| compound | system | method | remark | result |
|---|---|---|---|---|
| MgZnO2 (Pmc2₁) with 6.25% Sn substitution for Mg (1.3×10²¹ cm⁻³) | ordered alloy supercell, periodic charge-neutral doping, pristine r2SCAN lattice constants, SOC not included | LAK on r2SCAN geometries | not checked against measurements | calculated forbidden energy gap of the dopant-free host 2.852 eV; calculated gap between occupied and unoccupied bands of the doped supercell at the sampled k-points 1.792 eV |
| bromine-doped 2H-MoTe2 (P63/mmc) at a doping concentration of 1.6×10²¹ cm⁻³ (6.25% of Te sites) | bulk, supercell with neutral dopants, fixed undoped r2SCAN+rVV10 lattice, Wyckoff site symmetry m, spin-orbit coupling omitted | HSE06 on r2SCAN+rVV10 geometries | not checked against measurements | calculated forbidden energy gap of the dopant-free host 1.181 eV |
| tin-doped InAlP2 (P-4m2) containing 3.4×10²⁰ cm⁻³ of substitutional Sn_In (3.12% of that sublattice) | ordered alloy supercell, periodic charge-neutral doping, pristine r2SCAN lattice constants, SOC not included | TASK on r2SCAN geometries | not checked against measurements; the band edge that is followed isn't the host's outermost in this method | calculated forbidden energy gap of the dopant-free host 2.574 eV |
| bulk GaSb (F-43m) in which 3.12% of the antimony sites are occupied by bismuth (impurity density 5.5×10²⁰ cm⁻³) | periodic impurity array (q = 0), undoped r2SCAN+rVV10 latt. params., w/o SOC | TASK on r2SCAN geometries | not checked against measurements | calculated forbidden energy gap of the dopant-free host 0.891 eV; calculated gap between occupied and unoccupied bands of the doped supercell at the sampled k-points 0.836 eV |
| bulk AlAs (F-43m) in which 3.12% of the aluminum sites are occupied by germanium (impurity density 6.8×10²⁰ cm⁻³) | periodic neutral impurities, r2SCAN lattice of the undoped host, spin-orbit coupling neglected | HSE06 on r2SCAN geometries | not checked against measurements | calculated forbidden energy gap of the dopant-free host 2.086 eV |
| γ-polytype InSe (R3m) where As occupies 6.25% of the Se sites, dopant density 1.1 × 10²¹ cm⁻³ | bulk layered host, neutral dopants in periodic supercell geometry at the site neighboring 3 In (bottom half of the layer in z), lattice held at undoped r2SCAN+rVV10 values, site sym. 3m, w/o SOC | r2SCAN on r2SCAN+rVV10 geometries | not checked against measurements | calculated forbidden energy gap of the dopant-free host 0.810 eV |
| Ga-site-doped InGaZnO4 (R3m, Lu/(Lu + Ga) = 6.25 at.%, N_Lu = 7.7×10²⁰ cm⁻³) | periodically doped crystal, Ga and Zn segregated by layer, neutral dopants, cell held at the pristine r2SCAN size and shape, no spin-orbit interaction | r²SCAN | not checked against measurements | calculated forbidden energy gap of the dopant-free host 1.746 eV; calculated gap between occupied and unoccupied bands of the doped supercell at the sampled k-points 1.807 eV |
| 2H-WSe2 (P63/mmc) substitutionally doped with phosphorus to 3.2×10²⁰ cm⁻³ (1% of the selenium sites) | bulk layered structure, periodically repeated neutral impurities, r2SCAN+rVV10 lattice of the pure host, spin-orbit coupling not included | r2SCAN on r2SCAN+rVV10 geometries | not checked against measurements | calculated forbidden energy gap of the dopant-free host 1.136 eV |
| Zn2SnO4 (P4122) doped with 3.1×10^21 cm^-3 Ti on Zn sites (12.5% substitution) | neutral dopants periodically arranged on sites with 6-fold oxygen coordination, undoped lattice constants from r2SCAN, SOC omitted | TASK on r2SCAN geometries | not checked against measurements | calculated forbidden energy gap of the dopant-free host 2.893 eV |
| crystalline AlSb (F-43m) containing 6.25 C_Sb impurities per hundred Sb sites (1.1×10²¹ cm⁻³) | periodic impurity array (q = 0), undoped r2SCAN+rVV10 latt. params., w/o SOC | TASK on r2SCAN geometries | not checked against measurements | calculated forbidden energy gap of the dopant-free host 2.083 eV |
| 4H-SiC (P63mc) doped with 7.6×10²⁰ cm⁻³ S (1.56% of the C sublattice) | neutral charge state, periodic dopant images, hexagonal site coordinated by 4 Si, cell held at the pristine r2SCAN lattice, point symmetry m (Cs), SOC neglected | TASK on r2SCAN geometries | not checked against measurements | calculated forbidden energy gap of the dopant-free host 2.955 eV |
| 2H-MoSe2 (P63/mmc) with Ru on 4.17% of the Mo sites (6.7×10²⁰ cm⁻³) | bulk layered crystal, periodic array of neutral dopants, at the undoped r2SCAN+rVV10 lattice, site symmetry mm2, no spin-orbit coupling | r2SCAN on r2SCAN+rVV10 geometries | not checked against measurements | calculated forbidden energy gap of the dopant-free host 0.998 eV |
| GaAs (F-43m) with Hf on 6.25% of the Ga sites (1.4×10²¹ cm⁻³) | periodic array of neutral dopants, at the undoped r2SCAN lattice, no spin-orbit coupling | r²SCAN | not checked against measurements | calculated forbidden energy gap of the dopant-free host 0.925 eV |
| SiGe (F-43m) with S on 1.56% of the Ge sites (3.7×10²⁰ cm⁻³) | ordered alloy, periodic array of neutral dopants, at the undoped r2SCAN lattice, site symmetry -43m, no spin-orbit coupling | r²SCAN | not checked against measurements | calculated forbidden energy gap of the dopant-free host 0.774 eV |
| Sn-substituted InAlP2 (P-4m2, 12.5% of the In sublattice, dopant concentration 1.4×10²¹ cm⁻³) | ordered alloy supercell, periodic charge-neutral doping, pristine r2SCAN lattice constants, SOC not included | HSE06 on r2SCAN geometries | not checked against measurements | calculated forbidden energy gap of the dopant-free host 2.266 eV |
| iodine-doped 2H-MoTe2 (P63/mmc) at a doping concentration of 1.6×10²¹ cm⁻³ (6.25% of Te sites) | bulk, supercell with neutral dopants, fixed undoped r2SCAN+rVV10 lattice, Wyckoff site symmetry 3m, spin-orbit coupling omitted | r2SCAN on r2SCAN+rVV10 geometries | not checked against measurements | calculated forbidden energy gap of the dopant-free host 0.878 eV |
| Pb-doped 4H-SiC (P6₃mc, 3.0×10²¹ cm⁻³, 6.25% of Si sites substituted) | periodically repeated neutral dopants, h site coordinated by 4 C, r2SCAN lattice constants of the pristine host, site symmetry 3m, no SOC | r²SCAN | not checked against measurements | calculated forbidden energy gap of the dopant-free host 2.605 eV |
| bulk AlP (F-43m) in which 3.12% of the phosphorus sites are occupied by silicon (impurity density 7.6×10²⁰ cm⁻³) | periodic doping, neutral charge state, lattice vectors held at pristine r2SCAN values, -43m symmetry at the dopant, SOC off | TASK on r2SCAN geometries | not checked against measurements | calculated forbidden energy gap of the dopant-free host 2.491 eV |
| ZnTe (F-43m) with Ga on 1.56% of the Zn sites (2.8×10²⁰ cm⁻³) | periodic array of neutral dopants, at the undoped r2SCAN+rVV10 lattice, no spin-orbit coupling | TASK on r2SCAN geometries | not checked against measurements | calculated forbidden energy gap of the dopant-free host 2.624 eV |
| crystalline AlP (F-43m) containing 6.25 Si_Al impurities per hundred Al sites (1.5×10²¹ cm⁻³) | periodic neutral impurities, r2SCAN lattice of the undoped host, spin-orbit coupling neglected | TASK on r2SCAN geometries | not checked against measurements | calculated forbidden energy gap of the dopant-free host 2.491 eV |